Computed values

defect complex of an oxygen vacancy and an added hydrogen atom near the a-Al2O3/a-InGaZnO4 heterointerface, distance from interface 2 into the amorphous InGaZnO4: 6.6 Å | r²SCAN (remark: one site in one model; a lower structure may be missing; the passivant doesn't stay bonded at the defect; includes a wider rearrangement of the stack; not checked against measurements) | passivation reaction energy referenced to H2 molecules, with the Fermi level at mid-gap of amorphous InGaZnO4 (negative = exothermic): -1.50 eV
Al_Zn + H near the interface of amorphous Al2O3 on amorphous InGaZn4O7, distance from interface 1 into the amorphous InGaZn4O7: 2.3 Å | HSE (remark: one site in one model; not checked against measurements) | passivation reaction energy referenced to H2 molecules, with the Fermi level at mid-gap of amorphous InGaZn4O7 (negative = exothermic): -1.49 eV
N on C's site with added H near the interface of SiO2 on 4H-SiC(11-20), distance 2.4 Å from interface 1 into 4H-SiC | HISS (remark: one site in one model; the passivant doesn't stay bonded at the defect; not checked against measurements) | passivation reaction energy referenced to H2 molecules, with the Fermi level at midgap of 4H-SiC (negative = exothermic): -0.79 eV
defect complex V_O + 2 H near the heterointerface of an amorphous HfO2 film on amorphous InGaZn4O7, distance from interface 1 into the amorphous HfO2: 1.0 Å | HISS (remark: one site in one model; the defect moves or rebonds away from this site; a lower structure may be missing; the passivant doesn't stay bonded at the defect; its depth differs with its charge; not checked against measurements) | passivation reaction energy referenced to H2 molecules, with the Fermi level at mid-gap of amorphous InGaZn4O7 (negative = exothermic): -4.09 eV
defect complex V_O + 2 H near the heterointerface of an amorphous SiO2 film on amorphous InGaZnO4, distance from interface 1 into the amorphous SiO2: 1.6 Å | r²SCAN (remark: one site in one model; the passivant doesn't stay bonded at the defect; includes a wider rearrangement of the stack; its depth differs with its charge; not checked against measurements) | passivation reaction energy referenced to H2 molecules, with the Fermi level at mid-gap of amorphous InGaZnO4 (negative = exothermic): -2.50 eV
H-decorated Ge_In defect in the near-interface region of a-Al2O3 on bixbyite In2O3(001), 3.7 Å past interface 1 into the bixbyite In2O3 | HSE (remark: one site in one model; not checked against measurements) | ΔE_rxn of passivation at EF = (Ec + Ev)/2 of bixbyite In2O3 (reference: H2 molecules, negative = exothermic): -1.18 eV
Al_In + H near the interface of amorphous HfO2 on amorphous In3GaZn2O8, distance from interface 1 into the amorphous In3GaZn2O8: 3.3 Å | r²SCAN (remark: one site in one model; not checked against measurements) | passivation reaction energy referenced to H2 molecules, with the Fermi level at mid-gap of amorphous In3GaZn2O8 (negative = exothermic): -1.11 eV
a regular As-As bond with added H near the interface of Al2O3 on As-terminated In0.5Ga0.5As(001), 1.2 Å into the In0.5Ga0.5As from interface 1, the upper As-terminated (001) face of In0.5Ga0.5As against Al2O3 | HSE (remark: one site in one model; includes a wider rearrangement of the stack; not checked against measurements) | ΔE_rxn for passivation at EF = (EC + EV)/2 of In0.5Ga0.5As (molecular H2 reservoir, negative = exothermic): -0.36 eV
Sn_Ga + H near the interface of amorphous HfO2 on amorphous InGa3Zn2O8, distance from interface 1 into the amorphous InGa3Zn2O8: 1.4 Å | HSE (remark: one site in one model; includes a wider rearrangement of the stack; the passivant doesn't stay bonded at the defect; not checked against measurements) | passivation reaction energy referenced to H2 molecules, with the Fermi level at mid-gap of amorphous InGa3Zn2O8 (negative = exothermic): -2.53 eV
a Si vacancy with added 3 H near the interface of SiO2 on Si(001) (model 3), 3.4 Å into the Si from interface 1 | r²SCAN (remark: one site in one model; a nearby site is lower; a lower state of another sort isn't counted; includes a wider rearrangement of the stack; not checked against measurements) | passivation energy relative to H2 molecules (negative if exothermic) with the Fermi level at Si midgap: -1.94 eV